Simulation summary

With HSE06 on r2SCAN geometries, we obtain for an In atom (neighbours O at 2.02, 2.07, 2.08 and 2.18 Å; nearest metal Ga at 2.98 Å; 1.85 Å from the defect) at an O vacancy holding one H (charge 0; as H on metal; the missing O was bonded to 2 In, 1 Ga and 1 Zn; nearest metals In at 1.9 Å, In at 2.1 Å, Zn at 2.2 Å, Ga at 3.3 Å and Ga at 3.4 Å) in amorphous InGaZnO4 (remark: a learned potential made the glass; it may ionize in a larger cell; this form is never the stable one in HSE06) a s contribution to the local spin moment in the PAW sphere of 0.015 electrons, a np↑ − np↓ within the atomic PAW sphere of 0.018 electrons and a d-orbital spin population in the atom's PAW sphere of 0.012 electrons.